Computed values

At the vdW-DF-cx level, LaHfNO$_{2}$ in I2$_{1}$2$_{1}$2$_{1}$ shows an enthalpy of formation of -3.13 eV per atom.